First-principles data

r²SCAN+rVV10 predicts that non-polar orthorhombic (Pbcn) Hf0.5Zr0.5O2 with Bi on 12.5% of the cation sites and compensating vacancies on 3.12% of the O sites (stress-free, one quasi-random Hf14Zr14Bi4O62 cell) (remark: not checked against measurements) has a shortest pseudocubic lattice parameter of 5.020 Å, an intermediate edge length of the pseudocubic cell of 5.221 Å and a longest cell edge in the pseudocubic setting of 5.654 Å.
r²SCAN+rVV10 gives tetragonal (P42/nmc) Hf0.5Zr0.5O2 with Ca on 6.25% of the cation sites and compensating vacancies on 3.12% of the O sites (clamped to the polar phase's (111) plane at -2% biaxial strain, in its own lowest orientation, one quasi-random Hf15Zr15Ca2O62 cell) (remark: the tetragonal cell is distorted, and is tetragonal only on average) a CN_eff(Ca) of 7.0, an average bond distance of Ca to its bonded neighbors of 2.369 Å, a CN_eff(Hf) of 6.7, an average bond distance of Hf to its bonded neighbors of 2.123 Å, a CN_eff(Zr) of 6.7 and an average bond distance of Zr to its bonded neighbors of 2.142 Å.